At the DFT-HSE06 level, a Cu(Si) center in 4H-silicon carbide (4H polytype, charge +1, spin 1, on the hexagonal site of Si, about C1 symmetry, nucleus: Cu with 4 C at 2.00 to 2.02 Å, part of the defect, 2.01 Å from the atom with the most spin) (remark: transition-metal guests' couplings missed their lab check; much of the isotropic part may be the PAW potential's error; the orbital term is left out, and may be large) shows a Fermi contact contribution to the ⁶³Cu hyperfine coupling of -147 MHz. At the DFT-r2SCAN level, an O atom (bonded to 2 In and 2 Zn; 3.07 Å from the defect) (the lower in coupling of 2 such) at interstitial H (charge -1; as a hydroxyl; nearest metals Zn at 2.4 Å, In at 2.4 Å, In at 2.8 Å, Zn at 3.0 Å and In at 3.0 Å) in a-In-Zn-O (cation ratio In:Zn = 1:2) (remark: such values missed their lab check; a learned potential made the glass; it may ionize in a larger cell; metals trap two of the electrons, and in HSE06 such forms are almost never as stable as charge +1; the sign means little, as η is near 1) shows a ¹⁷O C_Q of -1.88 MHz and an EFG tensor asymmetry of 0.93. At the DFT-r2SCAN level, NiSi (MnP-type), (110) twin boundary, Zn on Si site (solute replacing Si at 1.0 Å from the GB plane, coverage of 1 atom per 0.68 nm²) (remark: not checked against measurements) shows a segregation energy relative to a substitutional site in bulk NiSi (negative = favorable segregation) of 0.04 eV. At the ωB97X-D3(BJ) level, the vapor-phase ligand metathesis of SiCl4 with BH3 giving SiHCl3 and BH2Cl shows a 298 K reaction entropy at 1 bar of 29.0 J/(mol K) and a ΔZPE of reaction of 4.9 kJ mol⁻¹. At the a collision-limit estimate on r2SCAN-D4//PBE0-D3(BJ) level, the gas-phase reaction BiI3 → BiI2 + I (remark: not checked against measurements) shows a log10 of the upper limit to the high-pressure-limit rate constant (s⁻¹) at 200 °C of -3.3, a log10 of the upper limit to the high-pressure-limit rate constant (s⁻¹) at 300 °C of 0.3 and a log10 of the upper limit to the high-pressure-limit rate constant (s⁻¹) at 400 °C of 2.8. At the ωB97M(2) with measured sublimation enthalpies and rev-vdW-DF2's formation energy of the solid level, the net ALD reaction TaF5(g) + 13/4 Si3H8(g) → TaSi2(s) + 13/2 SiH4(g) + 5/4 SiF4(g) (remark: the same calculation in ωB97M-V missed its lab check) shows an enthalpy of reaction at 298 K of -4.32 eV. According to DFT-r2SCAN, an O atom (bonded to 1 In, 1 Ga and 1 Zn; 2.63 Å from the defect) at interstitial H (charge -1; as H on metal; nearest metals Ga at 1.5 Å, Ga at 2.5 Å, Zn at 2.8 Å, Ga at 3.3 Å and Ga at 3.4 Å) in low-density amorphous structure of InGaZnO4 at 5.53 grams per cubic centimetre (remark: such values missed their lab check; a learned potential made the glass; usually not the lowest form at this charge; includes a lasting rearrangement of the glass) has a ¹⁷O C_Q of 4.94 MHz and an EFG tensor asymmetry of 0.51. According to r2SCAN on r2SCAN+rVV10 geometries, a surface Ti atom (bonded to 5 N, and to C of the adsorbate; level with the adsorbate-free surface's top heavy atom; one of 2 alike) beside intact adsorbed hexafluorobutadiene on clean TiN(100) (at a coverage of 0.86/nm²) (remark: partly dissociated, with a bond stretched by over 18%; at best metastable, as a reacted form is lower) has an atoms-in-molecules (AIM) charge on Ti in the ground state of 1.89 e and a final-state partial charge on Ti from Bader analysis, including the charge of the core hole of 1.51 e. At the HSE06-D3(BJ)//r2SCAN+rVV10 with a ωB97M-V cluster correction level, the etch step (*O)SiF3 + COF2(g) → *OCOF + SiF4(g) (COF2 breaking the last Si-O back bond; once the site has reacted with 1 HF) on α-quartz SiO2(0001) with a silanol number of 9.7 OH/nm² (all geminal) (1.44 nm² surface cell) (remark: r2SCAN+rVV10 missed its lab check on barriers; includes a rearrangement after desorption) shows an effective activation energy Ea,eff (largest rise from any state to any subsequent state, desorption included) of 2.97 eV. At the r2SCAN+rVV10 level, antipolar orthorhombic (Pbca) ZrO2 (clamped to the polar phase's (111) plane at 0% biaxial strain, in its own lowest orientation) shows an effective coordination number (ECN) of Zr of 6.8, an average bond length of Zr of 2.152 Å, an effective coordination number (ECN) of O of 3.5 and an average bond length of O of 2.149 Å. According to HSE06-D3(BJ)//r2SCAN+rVV10, the reaction [C6H13S]* + Hf(NMe2)4 → NMe2* + [C6H13S]Hf(NMe2)3 (Hf(NMe2)4 = tetrakis(dimethylamido)hafnium) at a full inhibitor layer of hexanethiol (bound by HexSH + OH* → C6H13S* + H2O; 4.2 per nm²), less one molecule per cell, on amorphous HfO2 surface bearing 6.7 OH groups per nm² (1.19 nm² supercell) (remark: not checked against measurements; in the adsorbed product the ligand only bridges to the surface; one patch of a glass that a learned potential made) has a reaction energy to the adsorbed products, relative to the separated reactants of 0.00 eV. According to scalar-relativistic PBE0, an isolated pair of neutral Br and Ta atoms (lowest electronic state found, relative to the separate atoms) (remark: not checked against measurements) has a pair interaction energy at an interatomic distance of 0.8 Å of 519.9 eV, a pair interaction energy at an interatomic distance of 0.9 Å of 321.4 eV and a pair interaction energy at an interatomic distance of 1 Å of 203.2 eV. According to DFT-r2SCAN, NbAs (niobium arsenide) (space group I41md, #109) (remark: not checked against measurements) has a bulk ballistic G/A along [100] (T = 300 K) of 0.0505 ×10¹⁵ S/m². According to r2SCAN+rVV10, a fluorine adatom on ruthenium (0001) has a minimum adatom–Ru distance at the TS of the lowest-barrier hop of 2.15 Å, a hTS of the easiest hop (zero at the clean surface's outermost atom) of 1.70 Å, a Bader charge at the transition state of the lowest-barrier hop of -0.66 e and a magnitude of the Hirshfeld atomic spin population N↑ − N↓ of the adatom at the easiest hop's saddle point of 0.00 μ_B. At the DFT-HSE06 level, a B(i) center in anatase titanium dioxide (space group I41/amd, #141) (chemical potentials referenced to the elemental phases) (remark: a lower state may be missing; not checked against measurements) shows a defect formation enthalpy with the Fermi energy at midgap of -5.35 eV, a lowest-formation-energy charge state at midgap of 3 e and a defect formation energy ΔHD,q (q = +3, EF = EV) of -10.87 eV. At the ωB97X-D3(BJ) level, gaseous SiH3Cl⁺ (doublet, cation of: chlorosilane) shows a maximum Hirshfeld atomic spin population for H of 0.28 and a Hirshfeld spin density on Cl of 0.53. At the r2SCAN+rVV10 on r2SCAN geometries level, interstitial Mo in a-C:H (36 at.% H) (charge state 0, averaged over cells) (remark: not checked against measurements; the glass is a bond-switching model; an electronic state is unsure; a lower path may be missing) shows an Em (10 Å, from lowest-energy site) of 4.36 eV. At the HSE06 on r2SCAN geometries level, a Zn atom (bonded to 4 O at 1.94 to 2.07 Å) in In-Ga-Zn oxide (amorphous, 2:1:1 metal atomic ratio) (quenched structure 5, no defects) (remark: such values missed their lab check; a learned potential made the glass) shows a ⁶⁷Zn C_Q of 18.9 MHz. At the DFT-PBEsol level, S-doped Σ7 (321)[-111] symmetric tilt grain boundary in fcc Cu (1 solute atom per 0.96 nm²) (remark: only its sign in r2SCAN was checked against measurements) shows a Rice-Wang change in work of separation per solute atom, solute at its most stable site on either fracture surface (negative if embrittling) of -1.35 eV. At the RPBE + transition-state theory with r2SCAN vibrations level, Zr on Al's site paired with one Al vacancy in Zr4Al3 (space group P6/mmm) (remark: the same calculation in r2SCAN missed its lab check on diffusion in compounds; a lower path may exist) shows a log₁₀ of the defect's own diffusivity parallel to c (cm²/s, not multiplied by defect concentration) at 300 °C of -47.1. At the HSE06 on r2SCAN geometries level, a Zn atom (bonded to 4 O; 3.77 Å from the defect) at interstitial H (charge -1; as H on metal; nearest metals Zn at 1.7 Å, Zn at 1.8 Å, Zn at 2.7 Å, Zn at 3.1 Å and Zn at 3.2 Å) in In-Ga-Zn oxide (amorphous, 5:1:6 metal atomic ratio) (remark: such values missed their lab check; a learned potential made the glass; usually not the lowest form at this charge) shows a ⁶⁷Zn C_Q of 30.6 MHz. At the PBEsol on HSE06 geometries level, a Si(Hf) center in zircon-type hafnium silicate (charge -1, spin 1/2, about C1 symmetry, nucleus: Hf with 8 O at 2.07 to 2.27 Å, 6.85 Å from the atom with the most spin) shows a site spin magnetisation (Voronoi-cell integration) of 0.002 electrons. According to DFT-PBEsol, wurtzite GaN in which Mg replaces 4.17% of the cations and O replaces 4.17% of the anions (cell and ions relaxed to zero stress, one Ga46Mg2N46O2 SQS cell, single ferroelectric domain) (remark: the same calculation in r2SCAN+rVV10 missed its lab check) has a piezoelectric tensor component d33 of 3.0 pm/V, a piezoelectric tensor component d31 of -1.6 pm/V, a piezoelectric tensor component d15 of -3.5 pm/V and a clamped-film piezoelectric coefficient d33,f along c of 2.19 pm/V. According to DFT-r2SCAN, a regular Si-Si bond near the interface of SiO2 on Si(001) under 1.5% biaxial tension (1.6 Å into the Si from interface 1, at a site bonded to 1 O + 3 Si, Fermi level at the VBM of Si) (remark: one site in one model; not checked against measurements) has a formation energy from the neutral site as built, charge 0 of 0.00 eV. According to ωB97M-V/C-PCM//B3LYP-D4, the aqueous cleavage of the Si-N bond of Si(OH)3-NHBH2 (a cluster model of SiBN) by HF (3 further explicit waters, etchant at 1 mol/L, associative path) (remark: this method missed its lab check; ωB97M-V's Si-N barriers are far below those from measured etch rates) has a free energy of activation ΔG_act (25 °C, max. rise from reactants or any prior minimum) of 80.3 kJ mol⁻¹ and a decadic logarithm of the Eyring–Polanyi rate per bond in s⁻¹ at 25 °C with etchant at 1 mol dm⁻³ of -1.3. According to scalar-relativistic r2SCAN, a two-atom system of uncharged Ga and Xe in free space (ΔE = E_pair − ΣE_atom, lowest electronic state identified) (remark: not checked against measurements) has a pair interaction energy at an interatomic distance of 2.2 Å of 2.528 eV, a pair interaction energy at an interatomic distance of 2.4 Å of 1.246 eV, a pair interaction energy at an interatomic distance of 2.6 Å of 0.583 eV, a pair interaction energy at an interatomic distance of 2.8 Å of 0.245 eV, a pair interaction energy at an interatomic distance of 3 Å of 0.079 eV and a pair interaction energy at an interatomic distance of 3.25 Å of -0.009 eV. According to optB88-vdW//rev-vdW-DF2, the reaction N2H4* + F* → NH2NH* + HF* on Mo(110) precovered with 10.7 F per nm² (1.12 nm² cell) (remark: the same calculation in rev-vdW-DF2 missed its lab check on clean surfaces' barriers; an adsorbed state may be short-lived; the layer has a lower arrangement that the search missed; the layer rearranges into a higher form than its reference, and a lower one may exist) has a reverse barrier height, Eb,rev, from products at infinite separation on the surface of 0.78 eV. At the RPBE on r2SCAN geometries level, the germanium recoil atom in Ge (germanium) (space group Fd-3m, #227) (144-atom simulation box at 0 K, one trajectory at recoil energy 17.2 eV, 4 bonded Ge neighbours, knock-on along [-1 -0.52 -0.09] at 43° to the direction towards one of them, Ge atom 3.8 Å forward along the recoil axis and 1.2 Å off it) (remark: not checked against measurements) shows a maximum potential energy along the trajectory relative to the perfect crystal of 12.86 eV. At the HSE06 on r2SCAN geometries level, an O atom (bonded to 2 Ga and 1 Zn; 3.36 Å from the defect) at interstitial H (charge -1; as H on metal; nearest metals Zn at 1.7 Å, Zn at 1.7 Å, Ga at 2.5 Å, Zn at 3.0 Å and Ga at 3.2 Å) in In-Ga-Zn oxide (amorphous, 1:1:2 metal atomic ratio) (remark: such values missed their lab check; a learned potential made the glass; usually not the lowest form at this charge) shows a ¹⁷O C_Q of -5.00 MHz. According to DFT-PBEsol, the band of the bend of OH bonded to two Al (mixed with the bend of OH bonded to two Al and Hf; the highest in wavenumber of 4 such; one mode per cell) at the reacting site after the step O-H* + Hf(MeCp)2Me(OMe) → O-Hf(MeCp)2(OMe)* + CH4 on hydroxylated α-Al2O3(0001), with 15.3 bridging OH per nm² (1.4 nm² cell) (remark: not checked against measurements; the product may have lower forms; rough, from few k-points) has an infrared band strength per cell, summed over the two in-plane axes of 93 km/mol. At the HSE06-D3//r2SCAN+rVV10 level, Si2H6/rutile SnO2(110), hydroxylated (terminal OH: 4.7 nm⁻², bridging OH: 4.7 nm⁻²) (non-dissociative adsorption, θ = 0.78 nm⁻²) (remark: not checked against measurements; depends on the slab's thickness; at best metastable, as a reacted form is lower in r2SCAN+rVV10) shows an adsorption energy (negative if bound) of -0.50 eV. At the LAK on r2SCAN geometries level, a Ga atom (neighbours O at 1.85, 1.87, 1.87 and 1.88 Å; nearest metal In at 3.17 Å; 3.57 Å from the defect) at interstitial H (charge +1; as a hydroxyl; nearest metals Ga at 2.3 Å, Ga at 2.3 Å, Zn at 2.4 Å, Zn at 2.5 Å and In at 2.6 Å) in In-Ga-Zn oxide (amorphous, 2:2:1 metal atomic ratio) (remark: such values missed their lab check; a learned potential made the glass; includes a lasting rearrangement of the glass) shows a gallium-71 quadrupolar coupling C_Q of -13.2 MHz and an EFG tensor asymmetry of 0.64.